Computed values

## Bi3NiBa5 (P6_3/mcm)
r²SCAN results
calculated band gap: 0.0 eV

## IrLiO3 (C2/m)
r²SCAN results
magnetic moment: 0.0 μB per atom

## GeOsSe (P21/c)
r²SCAN+rVV10 results
bulk modulus: 159 GPa

## LiPO3NH3 (R3)
r²SCAN results
formation energy: -1.5 eV per atom

## In3Bi3O2F14 (Pc)
HSE06 results
calculated band gap: 3.1 eV

## WLi6N4 (P4_2/nmc), neutral nitrogen monovacancy, N-rich
r²SCAN results
formation energy: 4.2 eV

## Al2AgLiS4 (1 0 0) (I-4)
r²SCAN results
surface energy: 0.8 J/m²

## Ba2RhZn (P63/mmc)
r²SCAN+rVV10 results
remark: the magnetic order is undecided
magnetic moment: 0.1 μB per atom

## V3TaTi2C4 (R-3m)
r²SCAN results
bulk modulus: 242 GPa

## CuNa2As (Cmcm)
DD-r²SCANH with spin-orbit coupling results
calculated band gap: 1.4 eV

## Ag2CsTe2 (I4/mmm), slab: large
r²SCAN results
adsorption energy of COOH by r2SCAN: -0.58 eV

## RhLa5Te4 (C2/m)
r²SCAN+rVV10 results
bulk modulus: 56 GPa

## NaLa2Ti6Bi10 (Fmmm)
r²SCAN+rVV10 results
formation energy: -0.5 eV per atom

## Hf5Os8Ga5 (Cmmm)
r²SCAN results
remark: with spin-orbit coupling
energy above competing phases: 37 meV/atom

## Nb3GeC2 (P63/mmc)
r²SCAN results
volume: 13 Å³ per atom

## LiRh3O6 (I41/amd)
r²SCAN results
volume: 12 Å³ per atom